DFT results

Within PBEsol on HSE06 geometries, F on O's site next to Ti on Hf's site in monoclinic HfO2 (space group P21/c) (charge 0, spin 1/2, on the O site with 3 Hf at a mean 2.08 Å, about C1 symmetry, nucleus: Ti with 6 O at 2.00 to 2.32 Å and 1 F at 2.21 Å, part of the defect and with the most spin) is found to have a Voronoi spin population of the atom of 0.850 electrons.

Within HSE, a substitutional Hg dopant (Hg_Ge) in Ge (at the measured lattice, charge -1, spin 1/2, about Cs symmetry, nucleus: Ge with 4 Ge at 2.44 to 2.45 Å, 3.94 Å from the atom with the most spin) (remark: probably depends on the cell's size; sensitive to the k-mesh) is found to have a Voronoi spin population of the atom of 0.025 electrons, a s-projected spin magnetization within the atom's PAW sphere of 0.002 electrons, a local p-channel spin population (PAW-sphere projection) of 0.014 electrons and a Nd↑ − Nd↓ in the atom's PAW sphere of 0.001 electrons.

A complex of an O dopant on a N site and a Si dopant on a B site (O_N–Si_B) in zincblende BN (charge +1, spin 1/2, about Cs symmetry, nucleus: B with 4 N at 1.55 to 1.57 Å, 2.39 Å from the atom with the most spin, mean of 2 alike) was studied in r²SCAN on HSE06 geometries (remark: this charge is never the stable one), where its Voronoi spin population of the atom equals 0.021 electrons.

B on C's site next to Sc on Si's site in 4H-SiC (space group P63mc) (4H polytype, charge -1, spin 1/2, on the hexagonal site of C and the quasi-cubic site of Si, about Cs symmetry, nucleus: Sc with 3 C at 2.11 to 2.15 Å and 1 B at 2.15 Å, part of the defect, 2.15 Å from the atom with the most spin) was studied in DD-PBE0 on HSE06 geometries, where its Voronoi spin population of the atom equals 0.199 electrons.

Within DD-PBE0 on HSE06 geometries, a complex of a F dopant on an O site and an Y dopant on a Hf site (F_O–Y_Hf) in ordered Hf₀.₅Zr₀.₅O₂ (space group Pc) (polar orthorhombic phase, Hf and Zr in alternate (001) planes, charge +1, spin 1/2, on the O site with 2 Hf and 1 Zr at a mean 2.11 Å, about C1 symmetry, nucleus: Y with 1 F at 2.20 Å and 6 O at 2.20 to 2.35 Å, part of the defect, 2.35 Å from the atom with the most spin) (remark: a lower, rearranged state exists) is found to have a Voronoi spin population of the atom of -0.002 electrons.

Within HSE, a Pd dopant on a Si site (Pd_Si) in beta-Si₃N₄ (charge -1, spin 3/2, about Cs symmetry, nucleus: Si with 4 N at 1.68 to 1.75 Å, 2.96 Å from the atom with the most spin) (remark: the ground state is unsure) is found to have a Voronoi spin population of the atom of 0.011 electrons, a s-projected spin magnetization within the atom's PAW sphere of -0.001 electrons and a Nd↑ − Nd↓ in the atom's PAW sphere of 0.006 electrons.

A complex of a Si dopant on a La site and a La vacancy (Si_La–V_La) in A-type La₂O₃ (charge -1, spin 1/2, about C1 symmetry, nucleus: La with 7 O at 2.35 to 2.99 Å, 4.15 Å from the atom with the most spin) was studied in HSE (remark: this charge is never the stable one), where its Voronoi spin population of the atom equals 0.000 electrons, its local p-channel spin population (PAW-sphere projection) equals 0.001 electrons and its Nd↑ − Nd↓ in the atom's PAW sphere equals -0.001 electrons.

Pd on Ti's site in rutile TiO2 (space group P42/mnm) (charge +1, spin 1/2, about C1 symmetry, nucleus: Ti with 6 O at 1.82 to 2.19 Å, 2.19 Å from the atom with the most spin) was studied in r²SCAN on HSE06 geometries (remark: a lower, rearranged state exists), where its Voronoi spin population of the atom equals -0.017 electrons.

A Tc atom occupying a Ga lattice site in zinc-blende gallium(III) phosphide (charge -1, spin 1/2, about C3v symmetry, nucleus: P with 1 Tc at 2.29 Å and 3 Ga at 2.34 to 2.37 Å, 2.29 Å from the atom with the most spin, mean of 3 alike) was studied in HSE, where its Voronoi spin population of the atom equals 0.026 electrons, its s-projected spin magnetization within the atom's PAW sphere equals -0.002 electrons, its local p-channel spin population (PAW-sphere projection) equals -0.011 electrons and its Nd↑ − Nd↓ in the atom's PAW sphere equals 0.010 electrons.

A complex of a Be dopant on a Ga site and a Ga vacancy (Be_Ga–V_Ga) in GaN (charge -2, spin 1, about C1 symmetry, nucleus: Ga with 4 N at 1.92 to 1.97 Å, 1.92 Å from the atom with the most spin) was studied in DD-PBE0 on HSE06 geometries, where its Voronoi spin population of the atom equals -0.004 electrons.

Within HSE, a complex of an Al dopant on a Si site and a P dopant on a Si site (Al_Si–P_Si) in sinoite (Si₂N₂O) (charge -1, spin 1/2, about C1 symmetry, nucleus: Si with 1 O at 1.62 Å and 3 N at 1.71 to 1.73 Å, 2.98 Å from the atom with the most spin) (remark: this charge is never the stable one) is found to have a Voronoi spin population of the atom of 0.008 electrons, a s-projected spin magnetization within the atom's PAW sphere of 0.002 electrons, a local p-channel spin population (PAW-sphere projection) of 0.003 electrons and a Nd↑ − Nd↓ in the atom's PAW sphere of 0.001 electrons.

Se on Si's site next to Zn on Si's site in diamond cubic Si (space group Fd-3m) (charge +1, spin 1/2, about Cs symmetry, nucleus: Zn with 3 Si at 2.33 to 2.40 Å and 1 Se at 2.62 Å, part of the defect, 2.4 Å from the atom with the most spin) was studied in HSE (remark: probably depends on the cell's size), where its Voronoi spin population of the atom equals 0.116 electrons, its s-projected spin magnetization within the atom's PAW sphere equals -0.003 electrons, its local p-channel spin population (PAW-sphere projection) equals 0.059 electrons and its Nd↑ − Nd↓ in the atom's PAW sphere equals 0.008 electrons.

A complex of a Mo dopant on an In site and an O interstitial (Mo_In–Oᵢ) in bixbyite In₂O₃ (space group Ia3̄) (charge 0, spin 1/2, on the In site with 6 O at a mean 2.19 Å, about C1 symmetry, nucleus: In with 6 O at 2.12 to 2.22 Å, 3.32 Å from the atom with the most spin) was studied in PBEsol on HSE06 geometries, where its Voronoi spin population of the atom equals 0.004 electrons.

A complex of a Nb dopant on a Zr site and an O vacancy (Nb_Zr–V_O) in monoclinic ZrO₂ (charge -2, spin 1/2, on the O site with 4 Zr at a mean 2.21 Å, about C1 symmetry, nucleus: Zr with 6 O at 2.08 to 2.26 Å, 3.2 Å from the atom with the most spin) was studied in r²SCAN on HSE06 geometries, where its Voronoi spin population of the atom equals -0.001 electrons.

Within PBEsol on HSE06 geometries, a complex of a F dopant on an O site and an In dopant on a Sn site (F_O–In_Sn) in rutile SnO₂ (charge +1, spin 1/2, about Cs symmetry, nucleus: Sn with 6 O at 2.04 to 2.09 Å, 4.79 Å from the atom with the most spin, mean of 2 alike) is found to have a Voronoi spin population of the atom of -0.001 electrons.

Within PBEsol on HSE06 geometries, a Cu dopant on a Hf site (Cu_Hf) in HfSiO₄ (space group I4₁/amd) (charge +1, spin 2, about C1 symmetry, nucleus: Si with 4 O at 1.60 to 1.71 Å, 4.11 Å from the atom with the most spin) (remark: a lower, rearranged state exists) is found to have a Voronoi spin population of the atom of -0.005 electrons.

Within r²SCAN on HSE06 geometries, C on Al's site next to F on O's site in alpha-Al2O3 (space group R-3c) (charge +1, spin 1/2, about C1 symmetry, nucleus: C with 3 O at 1.39 to 1.40 Å, part of the defect and with the most spin) is found to have a Voronoi spin population of the atom of 0.686 electrons.